Simulation summary

crystal; space group; functional; remark; bulk modulus [GPa]
Rh4PtGa5; P4/mmm; MACE-MPA-0 (machine-learned potential); -; 183
Li2BaSrP2; C2/m; DFT-r2SCAN; -; 44
Sb2Ti8Zn; #12; DFT-PBEsol; -; 115
Ba4PtP; C2/c; DFT-PBEsol; -; 15
Sn6Se11S; Cm; MACE-MPA-0+D3(BJ) (machine-learned potential); -; 29
Cu4MoNi3; #25; DFT-r2SCAN; -; 192
Ag2Br6Mo; #148; rVV10; -; 24
CGe2Si3; #36; GFN1-xTB (tight binding); -; 111
MoRhPt; I4mm; DFT-PBEsol; -; 285
NTiZr5; #8; PET-OMat-S (machine-learned potential); -; 102
Ag2NaPS4; #121; PET-OMat-S (machine-learned potential); -; 42
AlPb2Zr5; #140; MACE-MPA-0 (machine-learned potential); -; 98
Ba2Ga2Al2Se7S; Cm; DFT-PBEsol; -; 31
Ta4Ti4W3; #12; EAM (force field); -; 168
Cu2Ni3Ru2; #166; DFT-PBEsol; -; 225
Ta6TiW5; #71; EAM (force field); -; 216
Ac2H4S2Sr; #139; PET-MAD-S 1.6+D3(BJ) (machine-learned potential); -; 60
Al2AsSb; #122; optB86b-vdW; -; 60
magnesium telluride; #136; DFT-HSE06; doubtful: the cell is unstable against strain in DFT; 34
Au2NiSb6; #162; DFT-PBEsol; -; 84
Cd4Mg2SSe5; #1; SevenNet-0 (machine-learned potential); -; 45
HgSeTe4Zn4; #160; Stillinger-Weber (force field); -; 54
AgAlCuS4Tl; #82; DFT (LDA); -; 76
Fe3NiPt2; #12; DFT-r2SCAN; -; 204